Calculations on the F-43m phase of InP with Se-for-P substitution at 6.25% of the P positions (doping level 1.2×10²¹ cm⁻³) (periodic doping, neutral charge state, lattice vectors held at pristine r2SCAN+rVV10 values, SOC off) with LAK on r²SCAN geometries (remark: not checked against measurements) yield a shift of the valence band edge on doping (aligned at the host's cores) of -0.109 eV, a spectral weight kept by the valence band edge of 98 %, a share of the valence band edge on Se of 3.0 %, a shift of the conduction band edge on doping (aligned at the host's cores) of -0.148 eV, a spectral weight kept by the conduction band edge of 98 % and a share of the conduction band edge on Se of 3.0 %.
Calculations on Al on Si's site next to Au on Si's site in diamond cubic Si in Fd-3m (net spin 2 μB at charge 0 and 1 μB at charge -1) with DD-r²SCAN (remark: the spin is unsure; such values missed their lab check) yield an emission width at 0 K (electron capture at charge 0) of 0.10 eV and an emission width at 0 K (hole capture at charge -1) of 0.10 eV.